Computed values

Calculations on the reaction HF(g) → F(surface) + 1/2 H2(g) on ZrN(100) slab, initially bare, with F surface coverage of 19.1 atoms per square nanometre (0.84 nm² cell) with rev-vdW-DF2//r2SCAN+rVV10 (remark: not checked against measurements; a rebuilt layer, which a real surface needn't reach; the slab may be too thin) yield a cumulative average reaction energy up to this coverage, starting from zero of -1.48 eV.
Calculations on the reaction 1/2 H2(g) → H(surface) on NbN(100) slab, initially bare, with H surface coverage of 15.5 atoms per square nanometre (0.78 nm² cell) with RPBE//r2SCAN+rVV10 (remark: not checked against measurements; a rebuilt layer, which a real surface needn't reach) yield a cumulative average reaction energy up to this coverage, starting from zero of -0.02 eV and a mean reaction energy between 10.3 nm⁻² and this coverage of -0.11 eV.
With HSE06//r2SCAN+rVV10, we obtain for the reaction H(surface) + 1/2 Cl2(g) → Cl(surface) + 1/2 H2(g) on 4H-SiC(0001), with one H on each top Si atom, after replacing 9.2 H per nm² by Cl (0.98 nm² cell) (remark: r2SCAN+rVV10 missed its lab check on metals; a rebuilt layer, which a real surface needn't reach; on the hexagonally stacked one of this polytype's two terraces) a cumulative average reaction energy up to this coverage, starting from zero of -1.38 eV.
With RPBE//r2SCAN+rVV10, we obtain for the reaction HF(g) → HF(surface, split or whole) on restructured amorphous SiO₂ surface bearing free OH groups following uptake of 5.5 HF per nm² (1.45 nm² cell) (remark: not checked against measurements; a rebuilt layer, which a real surface needn't reach; its edge-sharing tetrahedra may be unusually reactive; one patch of a glass that a learned potential made) a mean reaction energy between 4.1 nm⁻² and this coverage of -0.38 eV.
With RPBE//r2SCAN+rVV10, we obtain for the reaction O(surface) + 2 HF(g) → 2 F(surface) + H2O(g) on pristine monoclinic WO₃(001) slab after swapping 1.8 O atoms per nm² for 2 F atoms each (1.08 nm² cell) (remark: not checked against measurements) a cumulative average reaction energy up to this coverage, starting from zero of -0.09 eV and a mean reaction energy between 0.9 nm⁻² and this coverage of 0.21 eV.
With RPBE//r2SCAN+rVV10, we obtain for the reaction HCl(g) → HCl(surface, split or whole) on hydroxylated bixbyite Y2O3(111), with 3.1 bridging OH per nm², after adsorbing 4.1 HCl per nm² (1.94 nm² cell) (remark: not checked against measurements; a rebuilt layer, which a real surface needn't reach) a cumulative average reaction energy up to this coverage, starting from zero of -1.36 eV and a mean reaction energy between 3.1 nm⁻² and this coverage of -0.83 eV.
With RPBE//r2SCAN+rVV10, we obtain for the reaction O(surface) + 2 HCl(g) → 2 Cl(surface) + H2O(g) on initially clean α-MoO₃(010) surface with 0.8 O atoms per nm² each replaced by 2 Cl (1.29 nm² cell) (remark: not checked against measurements; a rebuilt layer, which a real surface needn't reach; the slab may be too thin) a cumulative average reaction energy up to this coverage, starting from zero of 1.06 eV.
With RPBE//r2SCAN+rVV10, we obtain for the reaction HCl(g) → Cl(surface) + 1/2 H2(g) on bare Au(111) following chlorine adsorption, 13.7 × 10¹⁴ cm⁻² Cl added (0.87 nm² cell) (remark: r2SCAN+rVV10 missed its lab check; a rebuilt layer, which a real surface needn't reach) a cumulative average reaction energy up to this coverage, starting from zero of 0.56 eV.